First-principles data

r²SCAN run on amorphous 3:1:2 indium-gallium-zinc oxide, Zn atom (bonded to 5 O at 1.95 to 2.22 Å), melt-quench model no. 6, without defects (remark: such values missed their lab check; a learned potential made the glass) finished: ⁶⁷Zn quadrupole coupling C_Q (eQV_zz/h) = -16.2 MHz, electric field gradient asymmetry parameter = 0.27
transition-state theory on rev-vdW-DF2//r²SCAN+rVV10 run on amorphous SiO2 with 4.1 OH per nm², reaction Mo(cht)(CO)3 → Mo(cht)(CO)2* + CO (Mo(cht)(CO)3 = tricarbonyl(cycloheptatriene)molybdenum) at a full inhibitor layer of trimethoxy(propyl)silane (bound by Si(nPr)(OMe)3 + H* → SiC5H13O2* + CH4O; 2.8 per nm²), less one molecule per cell,, 1.45 nm² cell, gas at 10 Pa (remark: not checked against measurements; one patch of a glass that a learned potential made; the slab has a lower form; with estimated vibrations) finished: Ea,des of the gaseous product at 250 °C (Arrhenius) = 0.17 eV, log10 of the desorption rate constant of the gaseous product in s⁻¹ at 250 °C = 11.9
r²SCAN-D4/SMD//B3LYP-D4 run on the aqueous cleavage of the Ge-H bond of GeH(GeH3)F-H (a cluster model of germanium) by HF2⁻, 3 further explicit waters, etchant at 1 mol/L, direct path with no adduct (remark: this method missed its lab check; ωB97M-V's barriers for Ge and SiGe are far above those from measured etch rates) finished: Gibbs energy of activation at 25 °C taken as the largest increase from the reactants or any preceding minimum = 107.7 kJ mol⁻¹, common logarithm of the transition-state theory (TST) rate per bond per second in 1 molar etchant at 25 °C = -6.1
ωB97M-V//ωB97X-D3(BJ) run on dissociation of LaCl3(PH3) into LaCl2(PH3) and Cl in the gas phase (remark: not checked against measurements) finished: bond dissociation energy at 0 K = 5.52 eV
LAK on r²SCAN geometries run on β-Ga2O3:Sn (C2/m) with [Sn] = 1.6×10²¹ cm⁻³ (4.17% of the Ga sites), charge-neutral periodic doping, site bonded to 6 oxygen atoms, cell fixed to the undoped r2SCAN lattice, dopant site symmetry m, no spin-orbit interaction (remark: not checked against measurements; the Fermi level is uncertain) finished: Fermi level position above the CBM = 1.328 eV
PBEsol on rescaled r²SCAN geometries run on WC [P-6m2], substrate-free layer, 0.44 nm thick, parallel to the (11-20) plane, 3-layer slab at 300 K, current in the [1-100] direction (remark: not checked against measurements; functionals differ widely on its moments) finished: ballistic Landauer conductance per unit width at μ − EF = -0.2 eV = 4.70 G₀/nm, ballistic Landauer conductance per unit width at μ − EF = -0.1 eV = 4.22 G₀/nm, ballistic Landauer conductance per unit width at μ − EF = +0.1 eV = 2.64 G₀/nm, ballistic Landauer conductance per unit width at μ − EF = +0.2 eV = 2.64 G₀/nm
RPBE on r²SCAN geometries run on pristine (-111) facet of m-HfO2, one impact of a neutral 5 eV Cl atom, incident along the normal, aimed at a point 0.1 Å from the highest Hf atom, on a line that passes 1.69 Å from O at the top and 0.10 Å from Hf 0.9 Å below the top, slab at 0 K, at the moment of the greatest force on the projectile (remark: not checked against measurements; one trajectory, not a mean) finished: E_pot relative to the resting slab plus the isolated projectile = 4.65 eV
r²SCAN run on (Ca, Ta)-codoped w-AlN with Ca on 8.33% and Ta on 4.17% of cation sites, zero stress, single Al42Ca4Ta2N48 SQS, lowest-energy unconstrained switching path found, 48 f.u. reversed (remark: not checked against measurements) finished: ferroelectric switching barrier = 67.4 meV per formula unit
a collision-limit estimate on r²SCAN-D4//PBE0-D3(BJ) run on gas-phase reaction TeBr2 → TeBr + Br (remark: not checked against measurements; spin-orbit coupling is treated only roughly) finished: log₁₀ of the upper-bound high-pressure-limit rate coefficient in s⁻¹ at 200 °C = -6.8, log₁₀ of the upper-bound high-pressure-limit rate coefficient in s⁻¹ at 300 °C = -2.9, log₁₀ of the upper-bound high-pressure-limit rate coefficient in s⁻¹ at 400 °C = -0.1
r²SCAN-D4//ωB97X-D3(BJ) run on GaF(OH)⁺ + OH + 2e⁻ channel in electron ionization of gas-phase GaF(OH)2 (remark: not checked against measurements) finished: 0 K thermochemical threshold energy = 12.72 eV
PBEsol on rescaled r²SCAN geometries run on TiSi2 [Fddd], Br at a vacancy trap on the Ti sublattice, Br coordinated by 4 Ti and 10 Si, one Si displaced from its lattice site onto the Ti sublattice (remark: not checked against measurements) finished: interstitial Br–vacancy binding energy without zero-point correction (positive = attractive) = 2.93 eV, trapping energy of interstitial bromine at the vacancy (positive if trapping is favourable, including r2SCAN zero-point energy) = 2.93 eV
r²SCAN+rVV10 run on atomic F adsorbed on GaN(0001), with three Cl for every four top Ga atoms, at an adsorbate coverage of 0.95 per square nanometre (remark: the slab has an unscreened polarization field; at best metastable, as a reacted form is lower in r2SCAN+rVV10) finished: Bader net charge on the adsorbed molecule or its fragments = -0.74 e, vacuum-level change caused by the adsorbate = 0.09 eV, adsorbate spin magnetic moment from Hirshfeld partitioning (absolute value) = 0.04 Bohr magnetons
r²SCAN run on low-density a-InGaZnO4 model with ρ = 5.53 g·cm⁻³, O atom (bonded to 2 In and 1 Ga at 1.86 to 2.13 Å), melt-quench model no. 2, without defects (remark: such values missed their lab check; a learned potential made the glass) finished: C_Q (e²qQ/h) of ¹⁷O = 4.99 MHz, electric field gradient asymmetry parameter = 0.72
r²SCAN+rVV10 run on rebonded SB steps on clean Si(001)-(2×1), reaction Si3H8(g) → SiH(SiH3)2* + H* (dissociative adsorption) at the two atoms of the upper terrace's last dimer (bare Si and bare Si), lateral cell area of 4.73 nm² (remark: not checked against measurements; the steps were kept buckled, though a level form with spins is lower in some methods) finished: adsorption energy before reaction (negative if bound) = -0.87 eV, reaction energy with the separated reactants as the zero of energy, to the product = -2.47 eV
PBE0-D3(BJ) run on gaseous VOI3 finished: dipole moment = 1.04 D, highest occupied molecular orbital (HOMO) energy = -7.85 eV, calculated frontier orbital energy gap = 3.63 eV, zero-point correction = 16.0 kJ mol⁻¹, standard entropy S° at 298 K = 394 J/(mol K), ω of the strongest IR band (harmonic) = 1142 cm⁻¹
r²SCAN + Boltzmann transport with electron-phonon scattering run on 4H-Ag (remark: this method missed its lab check on Hall coefficients for a constant mean free path) finished: ordinary RH (B ∥ a, B → 0, 295 K) = -1.00 ×10⁻¹⁰ m³/C, normal Hall coefficient at 295 K in a weak magnetic field parallel to c (negative for n-type conduction) = -0.758 ×10⁻¹⁰ m³/C, direction-averaged ordinary low-field Hall coefficient RH at 295 K (negative for electrons) = -0.921 ×10⁻¹⁰ m³/C, phonon-limited Hall mobility at 295 K from direction-averaged transport coefficients = 48 cm2/V·s
ωB97M-V/SMD//B3LYP-D4 run on acidic Si-O hydrolysis of Si(OH)3-OHf(OH)3 (Hf silicate cluster) with H3O⁺(aq), plus 3 explicit H2O, etchant conc. 1 M, proceeding associatively (remark: this method missed its lab check; includes the metal's uptake of water; the metal may hold too few waters; forms with a further bridge, which can be much lower, were left out) finished: ΔG(separated reactants → product complex) at 25 °C = -42.4 kJ mol⁻¹
HSE06 run on rock-salt TiN [Fm-3m], r2SCAN structure finished: ρλ at constant λ = 5.98 ×10⁻¹⁶ Ω m²
RPBE run on (114)[1-10] symmetric tilt grain boundary in θ-CuAl2 (remark: not checked against measurements) finished: work of separation into two free surfaces = 1.84 J m⁻²
ωB97X-D3(BJ) run on post-reaction complex of the ligand exchange ZrCl4 + Zn(C2H5)2 → Zr(C2H5)Cl3 + Zn(C2H5)Cl in the gas phase, spin singlet finished: separation of the zinc and chlorine atoms between which the reaction forms a bond = 2.30 angstrom, Mayer bond order for the zinc–chlorine bond established in the course of the reaction = 0.53
ωB97M-V//r²SCAN+rVV10 run on fluorinated monoclinic ZrO2(-111), with 18.0 F per nm², reaction Zr(NMe2)2* + 2 F* → Zr vacancy + ZrF2(NMe2)2(g) at a top Zr atom (originally bonded to already come out onto the surface, 6.4 Å from its site, and has 6 F), in a rebuilt form of the surface, 1.33 nm² cell (remark: not checked against measurements; includes a rearrangement of the surface; the surface has many rebuilt forms, and lower ones may exist; the surface is metastable, as it has a lower form) finished: E_des of the etch product = 3.23 eV
scalar-relativistic r²SCAN run on Rb–Sr pair (neutral atoms, isolated), putative electronic ground state finished: energy of the HOMO with the atoms 0.3 Å apart = -3.96 eV, energy of the HOMO with the atoms 0.35 Å apart = -5.03 eV, energy of the HOMO with the atoms 0.4 Å apart = -4.56 eV, energy of the HOMO with the atoms 0.45 Å apart = -4.16 eV, energy of the HOMO with the atoms 0.5 Å apart = -2.97 eV, energy of the HOMO with the atoms 0.6 Å apart = -2.90 eV
PBEsol run on Ir/Rh(111) (single adatom, 3% biaxial compression) (remark: functionals disagree on its spin) finished: nearest-neighbor Rh distance at the lowest-energy site = 2.43 angstrom, had at the global-minimum site (zero at the clean surface's outermost atom) = 1.96 angstrom, net Bader charge at the lowest-energy adsorption site = -0.10 e, absolute Hirshfeld spin moment of the adatom at its most stable site = 0.00 Bohr magnetons, E_hcp − E_fcc = 0.072 eV
r²SCAN+rVV10//rev-vdW-DF2 run on CH3CH2CH2CH2(a) → CH3CH2CH2CH(a) + H(a) on the Ru(10-15) facet (remark: the same calculation in rev-vdW-DF2 missed its lab check) finished: forward activation barrier from the adsorbed reactant = 0.48 eV
B2GP-PLYP-D3(BJ)//ωB97X-D3(BJ) run on gas-phase dissociation Te(NHMe)2 → Te(NHMe) + NHMe (remark: not checked against measurements) finished: bond dissociation energy at 0 K = 2.01 eV
PBEsol ΔSCF on r²SCAN+rVV10 geometries run on pristine Mo(110), O atom (in OH; bonded to H, and to 3 Mo of the surface; one of 2 alike) of reacted H2O2 (split into 2 × OH (on Mo)), surface concentration Γ = 0.89 nm⁻² (remark: other products may be lower) finished: O 1s core-electron binding energy (CEBE) from EF on a scale anchored to one measured line = 532.50 eV
ωB97M-V//PBE0-D3(BJ) run on gas-phase reaction cyclo[CH(SiI3)CHCHCHCH] → cyclo[CHCHCHCHCHI] + SiI2 (remark: not checked against measurements) finished: ΔH_298K of reaction = 275.5 kJ mol⁻¹
RPBE//rev-vdW-DF2 run on CH3O-covered Si-terminated PtSi(011) (cell axes b < a < c), lateral cell area: 1.58 nm² (remark: not checked against measurements) finished: integral formation energy per adsorbate at 0.6 nm⁻² coverage, vs. CH4(g), H2O(g) and H2(g) = 0.09 eV, integral formation energy per adsorbate at 2.5 nm⁻² coverage, vs. CH4(g), H2O(g) and H2(g) = 0.08 eV, integral formation energy per adsorbate at 3.8 nm⁻² coverage, vs. CH4(g), H2O(g) and H2(g) = 0.09 eV, integral formation energy per adsorbate at 5.1 nm⁻² coverage, vs. CH4(g), H2O(g) and H2(g) = 0.09 eV
r²SCAN run on the asymmetric 56° grain boundary (-1 1 -10)/(1 0 1) in C11b WSi2 (remark: not checked against measurements; a lower structure may exist) finished: grain boundary energy per unit area = 2.48 J m⁻²
transition-state theory on ωB97M-V//PBE0-D3(BJ) run on gas-phase reaction Rh(EtCp)(C2H4)2 + H2 → RhH(C2H4)2 + EtCpH (remark: not checked against measurements; oxidative addition wasn't searched) finished: log10(k′/s⁻¹), with k′ the pseudo-first-order rate constant at 100 Pa co-reactant and 200 °C = -15.3, log10(k′/s⁻¹), with k′ the pseudo-first-order rate constant at 100 Pa co-reactant and 300 °C = -11.9, log10(k′/s⁻¹), with k′ the pseudo-first-order rate constant at 100 Pa co-reactant and 400 °C = -9.5
LDA run on rutile-type TiO2 with 1 Pb on the Ti sublattice and 2 F on the O sublattice per 8-formula-unit cell, lowest-energy configuration found, zero stress, space group Imm2, ideal rutile axes a ≤ b (remark: not checked against measurements; undoped rutile TiO2 comes out much too soft; includes local shifts around the defects) finished: site-averaged Ti polar displacement δa = 0.015 angstrom, average b-axis polar displacement of titanium atoms = 0.015 angstrom, c component of the average Ti polar displacement = 0.000 angstrom, ionic polarisation using formal charges = 4.4 μC/cm2
LAK ΔSCF on r²SCAN geometries run on a-In-Zn-O (cation ratio In:Zn = 1:3), O atom (neighbours Zn at 2.02 Å (which has 3 O), Zn at 2.10 Å (4 O), Zn at 2.11 Å (5 O), In at 2.17 Å (5 O); 2.53 Å from the defect) at an O vacancy holding two H (charge 0; as two H on metals; the missing O was bonded to 1 In and 3 Zn; nearest metals Zn at 2.1 Å, Zn at 2.1 Å, Zn at 2.3 Å, In at 2.3 Å and Zn at 3.2 Å) (remark: not checked against measurements; a learned potential made the glass) finished: O 1s XPS binding energy shift vs. the mean over O atoms in the defect-free film = -0.43 eV